Simulation summary

Calculations on La4PdAl12 in Im-3m with r2SCAN (remark: metallic, and in good metals electrons carry most of the heat) yield a B/G of 1.28, a vl of 5.79 km/s, a sound velocity vT (shear mode) of 3.58 km/s, a mean acoustic wave velocity of 3.95 km/s, a TD of 427 K and a minimum lattice thermal conductivity κ_min of 0.95 W/m-K.